Crystal	Symmetry	System	Functional	Remark	Result	measured
Ta<sub>3</sub>CN<sub>2</sub>	#38	-	PET-OMat-S (machine-learned potential)	-	cell volume per atom 11.7 Å³/atom	-
MgLiP	P-62m	(10-10) surface, 22.7 Å film	GGA-PBEsol	doubtful: it includes the strain energy of another functional's geometry	surface energy γ 1.09 J/m2	-
Sn<sub>2</sub>Ge<sub>2</sub>C	#8	(010) surface plane, 3.9 Å film	r2SCAN meta-GGA	-	E<sub>vac</sub> − E<sub>VBM</sub> 4.69 eV	-
Ni<sub>2</sub>SbPS<sub>6</sub>	#157	-	rev-vdW-DF2	-	largest atomic spin magnetic moment 0.552 Bohr magnetons	-
corundum-type In<sub>2</sub>O<sub>3</sub>	#167	(0001) surface plane, 7.4 Å film	GGA-PBE	-	electron affinity χ 5.08 eV	In2O3 (Ia-3): electron affinity 4.45 eV
ScSn<sub>3</sub>	#194	neutral Sc vacancy defect, 24-atom cell	GGA-PBEsol	-	average outward relaxation of the first-neighbor shell around the defect -0.041 Å; maximum atomic displacement in the host lattice 0.071 Å	-
SnHfZr₂Te₈	P2/m	nanosheet, number of layers: 1	GGA-PBE	-	theoretical VBM–CBM gap 0.00 eV	-
ordered Hg<sub>0.8</sub>Cd<sub>0.2</sub>Se<sub>0.2</sub>Te<sub>0.8</sub>	#160	-	GGA-PBEsol	-	theoretical VBM–CBM gap 0.00 eV	-
ordered Ga<sub>0.25</sub>Al<sub>0.75</sub>N	#111	neutral Al vacancy defect (site 1 of 2), under -3% of biaxial strain in the (001) plane, 32-atom cell, from the pure elements	GGA-PBEsol	-	formation enthalpy 9.47 eV	-
ordered Hf<sub>0.25</sub>Zr<sub>0.75</sub>N	#44	Cl-on-N substitution (next to 2 Hf and 4 Zr), 6.25% Cl	GGA-PBEsol	-	density of states within about 0.4 eV of the Fermi energy 0.278 states/eV per atom	-
ordered Ta<sub>0.8</sub>Nb<sub>0.2</sub>C	#166	-	rSCAN	-	density of states within about 0.4 eV of the Fermi energy 0.323 states/eV per atom	-
Hf<sub>3</sub>SSe<sub>4</sub>Te	#156	-	r2SCAN meta-GGA	-	density of states within about 0.4 eV of the Fermi energy 0.114 states/eV per atom	-
As<sub>2</sub>Se<sub>2</sub>S	-	two-dimensional structure	r2SCAN meta-GGA	-	electron affinity χ 3.68 eV	-
Bi<sub>2</sub>S<sub>3</sub>	-	two-dimensional structure	HSE06 hybrid DFT	-	E<sub>vac</sub> − E<sub>VBM</sub> 6.84 eV	-
ordered Hg<sub>0.75</sub>Zn<sub>0.25</sub>Se<sub>0.5</sub>Te<sub>0.5</sub>	#6	-	GGA-PBEsol	-	cell length a 7.614 Å; b lattice parameter 4.380 Å; c 7.648 Å; calculated density 7.466 g/cm^3; mean nearest-neighbour distance 2.628 Å; interaxial angle β in the conventional cell 109.6 °	-
dhcp Co	-	(0001) surface plane, 9.9 Å film	WC	doubtful: it includes the strain energy of another functional's geometry	surface energy γ 2.46 J/m2	Co (phase not stated): mean surface energy 1.95 J/m² (at melting point)
Co<sub>4</sub>Al<sub>3</sub>Fe	#229	-	GGA-PBE	-	density of states within about 0.4 eV of the Fermi energy 0.474 states/eV per atom; spin polarization near E<sub>F</sub> 30.13 %; largest atomic spin magnetic moment 2.665 Bohr magnetons	-
scheelite-type BaWO<sub>4</sub>	#88	-	PBE0@PBE	-	theoretical VBM–CBM gap 7.14 eV	-
GaAlNP	#156	neutral P vacancy defect (next to 1 Al and 3 Ga), under -1% of biaxial strain in the (0001) plane (on the ordered crystal's own axes), 32-atom cell	PBE0	doubtful	total spin moment per cell 0.500 Bohr magnetons; largest atomic spin magnetic moment 0.065 Bohr magnetons	-
Cu2InGaW4O16	C2	-	r2SCAN meta-GGA	-	average distance d<sub>avg</sub> from In to the 6 nearest atoms 2.138 Å; average distance d<sub>avg</sub> from Ga to the 6 nearest atoms 2.014 Å	-
In2Ga4PAs5	Pm	-	GGA-PBE	-	enthalpy of formation -0.30 eV atom⁻¹	-
CoNi	R-3m	(10-10) surface, 4.2 Å film	EAM (force field)	-	surface energy γ 2.14 J/m2	-
Ge2SiC	P3m1	Mn substituting for Si (next to 4 C), 1 in 8	GGA-PBEsol	-	cell length a 3.503 Å; c 12.03 Å; average nearest-neighbor distance at the 4-coordinate dopant site 2.169 Å; ΔV<sub>atom</sub>/V<sub>atom</sub> -0.019 %	-
wurtzite AlP	#186	(11-20) surface plane, 3.9 Å film	PBE0@PBE	-	electron affinity χ 3.15 eV	-